{"compound": "SrCaBN2Cl", "space_group": "R3m", "method": "r2SCAN+U ΔSCF, scaled to measurement", "estimated lowest 4f→5d absorption energy of Ce³⁺ [eV]": 2.81}
{"compound": "Si20S39", "space_group": "P1", "method": "r2SCAN+rVV10", "energy above the convex hull of competing phases [meV per atom]": 48}
{"compound": "TlIn5GaO9F3", "space_group": "P1", "method": "r2SCAN+rVV10", "atomic volume [Å³ per atom]": 12.3}
{"compound": "Be(HCO3)2", "space_group": "C2/c", "method": "r²SCAN", "formation energy [eV per atom]": -1.59}
{"compound": "PbZrO4", "space_group": "P21", "method": "HSE06", "computed Eg [eV]": 2.72}
{"compound": "Cu2ZnSiO4 (110) surface", "space_group": "I-42d", "method": "r²SCAN", "surface energy per unit area [J/m^2]": 1.15}
{"compound": "Y7TiGeW7O32", "space_group": "P1", "method": "r2SCAN+U", "mass density [g/cc]": 7.08, "energy above the convex hull of competing phases [meV per atom]": 100}
{"compound": "Mg2InTaO6", "space_group": "R3", "method": "r²SCAN", "G [GPa]": 86, "elastic modulus [GPa]": 222}
{"compound": "Be2SnSiAs4", "space_group": "P2221", "system": "interstitial H", "method": "the study of a defect in HSE06 (with r2SCAN+rVV10's lattice and size correction)", "donor level below the CBM (HSE06) [eV]": 0.76, "defect acceptor charge transition level (CTL) relative to EV from the HSE06 hybrid functional [eV]": 0.61, "distance of the deepest charge transition level from the closer band edge, calculated with HSE06 [eV]": 0.61, "E_f(H_i⁺, EF = E_VBM) from HSE06 referenced to H2(g) [eV]": 1.46}
{"compound": "Ba4AgGa6AsSe10S6", "space_group": "Pm", "method": "r²SCAN", "mass density [g/cc]": 4.45, "cohesion energy [eV per atom]": 3.83}
{"compound": "LiHoO2", "space_group": "P21/c", "method": "the study of doping limits (r2SCAN, against HSE06's band edges)", "lowest Fermi level attainable by p-type doping, referenced to the VBM [eV]": 1.38, "n-type doping limit below the conduction band minimum [eV]": 0.45}
{"compound": "Co2Ni6Be3ZnSi4", "space_group": "F-43m", "method": "r²SCAN", "mass density [g/cc]": 6.94, "energy above the convex hull of competing phases [meV per atom]": 48, "cohesion energy [eV per atom]": 4.75, "total DOS at the Fermi energy [per eV per atom]": 0.37}